Simulation summary

monoclinic Pb₂Ge₃HgTe₆ (space group C2/m), in the Pb₂Sn₃HgTe₆ lattice; r2SCAN; mean NN distance 3.035 angstrom; average distance from the Ge site to its 6 nearest neighbors 3.104 angstrom
rhombohedral Sn₅Se₆ (space group R3̄m), +2% (0001) biaxial strain, out-of-plane dimension fixed; r²SCAN+rVV10; mean NN distance 2.853 angstrom; shortest Sn–neighbor distance in the first coordination shell 2.793 angstrom; longest center-to-vertex distance in the Sn coordination polyhedron 3.234 angstrom
rhombohedral Pd₃Pb₄ (space group R3̄m), in the Pd₃Sn₄ lattice; r2SCAN; mean NN distance 2.715 angstrom; average distance from the Pb site to the atoms in its nearest-neighbour shell 2.857 angstrom
trigonal SrCd₂P₂ (space group P3̄m1), in the CaCd₂P₂ lattice; PBEsol; mean NN distance 2.666 angstrom; average distance from the Sr site to its 6 nearest neighbors 2.997 angstrom
monoclinic ordered Ga₀.₄Al₀.₆P (space group Cm), ε = +1.5% along [100], all other strain components zero; r2SCAN; mean NN distance 2.373 angstrom; shortest Al–neighbor distance in the first coordination shell 2.371 angstrom; longest center-to-vertex distance in the Al coordination polyhedron 2.389 angstrom
tetragonal TiMn₂Fe₅ (space group I4/mmm), +3% (001) biaxial strain, out-of-plane dimension fixed; r2SCAN (remark: doubtful); mean NN distance 2.607 angstrom; shortest Mn–neighbor distance in the first coordination shell 2.607 angstrom; longest center-to-vertex distance in the Mn coordination polyhedron 2.748 angstrom
Sn2STe (space group Amm2), on the lattice of Pb2STe; r²SCAN+rVV10; mean NN distance 2.722 angstrom; average distance from the Sn site to the atoms in its nearest-neighbour shell 3.010 angstrom
TiCr5Ga2 (space group P-4m2), +3% uniaxial strain along [100]; r2SCAN (remark: doubtful); mean NN distance 2.304 angstrom
rhombohedral Cu₃AuSn₆ (space group R3̄m), ε = -3% along [0001], all other strain components zero; r2SCAN; mean NN distance 2.683 angstrom; shortest Au–neighbor distance in the first coordination shell 2.592 angstrom; longest center-to-vertex distance in the Au coordination polyhedron 2.872 angstrom
orthorhombic CrRh (space group Pmma), sheared by +5.4% between the [010] and [001] axes; r2SCAN; mean NN distance 2.523 angstrom; shortest Rh–neighbor distance in the first coordination shell 2.523 angstrom; longest center-to-vertex distance in the Rh coordination polyhedron 2.835 angstrom
orthorhombic Rb₂CuPo₂ (space group Ibam), +1.5% (001) biaxial strain, out-of-plane dimension fixed; r2SCAN; mean NN distance 3.103 angstrom; shortest Po–neighbor distance in the first coordination shell 2.720 angstrom; longest center-to-vertex distance in the Po coordination polyhedron 2.720 angstrom
triclinic SnGe₂C₃Si₂ (space group P1), +2.4% (001) biaxial strain, out-of-plane dimension fixed; HSE06; mean NN distance 2.034 angstrom; shortest Si–neighbor distance in the first coordination shell 1.930 angstrom; longest center-to-vertex distance in the Si coordination polyhedron 2.008 angstrom
monoclinic V₂SnPt₂S₁₀ (space group Cm), in the V₂SnPt₂Se₁₀ lattice; rVV10; mean NN distance 2.441 angstrom; average distance from the S site to its 3 nearest neighbors 2.512 angstrom
Sr2PbO4 (space group I4/mmm), on the lattice of Sr2SnO4; HSE06; mean NN distance 2.143 angstrom; average distance from the Pb site to its 6 nearest neighbors 2.065 angstrom
NaAuSe (space group P63/mmc); PBEsol; mean NN distance 2.771 angstrom; unit-cell parameter a 4.386 angstrom; average distance from the Se site to its 3 nearest neighbors 2.532 angstrom
cubic NbNi₂ (space group Fd3̄m), +1.6% (001) biaxial strain, out-of-plane dimension fixed; r2SCAN; mean NN distance 2.532 angstrom; shortest Ni–neighbor distance in the first coordination shell 2.399 angstrom; longest center-to-vertex distance in the Ni coordination polyhedron 2.418 angstrom
orthorhombic Sc₂Se₃ (space group Fddd), +2% (001) biaxial strain, out-of-plane dimension fixed; HSE06; mean NN distance 2.693 angstrom; shortest Se–neighbor distance in the first coordination shell 2.693 angstrom; longest center-to-vertex distance in the Se coordination polyhedron 2.775 angstrom
tetragonal ordered In₀.₈Ga₀.₂Sb (space group I4̄), sheared by +2.25% between the [001] and [100] axes; PBEsol; mean NN distance 2.736 angstrom; shortest In–neighbor distance in the first coordination shell 2.808 angstrom; longest center-to-vertex distance in the In coordination polyhedron 2.834 angstrom
orthorhombic Cr₂O (space group Pbcn), in the Cr₂N lattice; PBEsol; mean NN distance 1.863 angstrom; average distance from the O site to its 6 nearest neighbors 1.926 angstrom
hexagonal Mo₃InO₉ (space group P6mm), ε = +3.6% along [0001], all other strain components zero; r2SCAN; mean NN distance 1.886 angstrom; shortest Mo–neighbor distance in the first coordination shell 1.704 angstrom; longest center-to-vertex distance in the Mo coordination polyhedron 1.929 angstrom
orthorhombic ZnHg₂S₂Se (space group Cmc2₁), in the CdHg₂S₂Se lattice; HSE06; mean NN distance 2.509 angstrom; average distance from the Zn site to its 4 nearest neighbors 2.483 angstrom
cubic LiLuNiSi (space group F4̄3m), in the LiScNiSi lattice; r2SCAN; mean NN distance 2.571 angstrom; average distance from the Lu site to its 8 nearest neighbors 2.571 angstrom
tetragonal LaTeF (space group P4/nmm), in the SmTeF lattice; PBEsol; mean NN distance 2.749 angstrom; average distance from the La site to its 4 nearest neighbors 2.543 angstrom
tetragonal BaWO₄, ε = -3.6% along [001], all other strain components zero; HSE06; mean NN distance 1.933 angstrom; shortest O–neighbor distance in the first coordination shell 1.782 angstrom; longest center-to-vertex distance in the O coordination polyhedron 1.782 angstrom